First-principles data

low-density a-InGaZnO4 containing one V_O, ρ = 5.24 g cm⁻³, sample #3, 168 atoms
functional: r2SCAN + transition-state theory
remark: a learned potential made the glass; not checked against measurements; corrected for the glass's own relaxation
log10 of the defect's diffusivity in cm²/s (at 100 °C, Fermi level at the conduction band minimum, with trapping at charge 0): -21.2
log10 of the defect's diffusivity in cm²/s (at 200 °C, Fermi level at the conduction band minimum, with trapping at charge 0): -16.5
log10 of the defect's diffusivity in cm²/s (at 300 °C, Fermi level at the conduction band minimum, with trapping at charge 0): -13.5
log10 of the defect's diffusivity in cm²/s (at 400 °C, Fermi level at the conduction band minimum, with trapping at charge 0): -11.4

thermal ALD of Ni2Si on Ni-terminated δ-Ni2Si(100) (axes b < a < c) from Ni(Me-amd)2, then SiH3CH3, doses: 10 Pa for 2 s then 100 Pa for 10 s, with 5 s purges, Me-amd: N,N'-dimethylacetamidinate
functional: a mean-field microkinetic model on rev-vdW-DF2 (worse than guessing on published processes)
remark: this model missed its lab check; growth from the precursor alone may be false; the precursor already loosens a ligand as it lands; the model has no sink for the precursor's carbon, so any that stays limits growth; saturation is unsure, as dense layers rebuild the surface; by-products leave only because the model's crowding weakens their binding; unlimited, CVD-like growth from an endless supply of gas, off the film's composition, with solid C favoured
net Ni growth per cycle (400 °C): 130000 atoms/nm²
net Si growth per cycle (400 °C): 270000 atoms/nm²

RuSi (Pm-3m), antisite disorder, long-range order parameter 0.51, where 1 is ordered and 0 random, atoms at rest, averaged over directions
functional: PBEsol + Kubo-Greenwood
remark: not checked against measurements; the true value may be far higher, owing to localization; the lattice partly rebuilt itself on relaxing; a cell changed shape, which a film might not allow
residual resistivity: 316 μΩ cm

surface reaction ZnCl(ads) → Zn(ads) + Cl(ads) on Co(0001)
functional: harmonic transition-state theory on rev-vdW-DF2
remark: this method missed its lab check on barriers; no saddle was found on the path
log10 of the forward rate constant in s⁻¹ (200 °C): 11.4
log10 of the forward rate constant in s⁻¹ (300 °C): 11.7
log10 of the forward rate constant in s⁻¹ (400 °C): 11.9
log10 of the backward rate constant in s⁻¹ (300 °C, per site at unit coverages): 9.6

4H-silicon carbide (P6_3mc, No. 186), O replacing C (OC), polytype 4H, site C_h, q = +2, N_def = 1E20 cm^-3, carrier scattering excluded, direction-averaged
functional: HSE06 (partly with r2SCAN force constants) + T-matrix and Boltzmann transport
remark: the same calculation in r2SCAN missed its lab check on dopants that give free carriers; the defect's scattering is probably a little low
lattice thermal conductivity at 300 K (with only the defect's force-constant change): 254 W/(m K)

breakdown of CHNH already adsorbed on molybdenum (111) into CH* and NH*
functional: r2SCAN+rVV10//rev-vdW-DF2
remark: the same calculation in rev-vdW-DF2 missed its lab check
activation barrier from the adsorbed reactant: 0.45 eV

h-boron nitride (P6_3/mmc, No. 194), C replacing B (CB), at the measured lattice, charge 0, spin 1/2, about C3v symmetry, nucleus: B with 3 N at 1.44 to 1.45 Å, 3.54 Å from the atom with the most spin, mean of 3 alike
functional: PBEsol on HSE06 geometries
isotropic ¹¹B hyperfine coupling a: 0.04 MHz
axial ¹¹B hyperfine coupling b (A∥ = a + 2b): 0.48 MHz
quadrupole coupling eQVzz/h of ¹¹B: 3.44 MHz
net spin on the atom (in its Voronoi cell): 0.002 electrons

gas-phase fragmentation of the GeFBr2⁻ anion to F⁻ and neutral GeBr2
functional: ωB97M-V//ωB97X-D3(BJ)
remark: not checked against measurements
dissociation energy at 0 K: 3.76 eV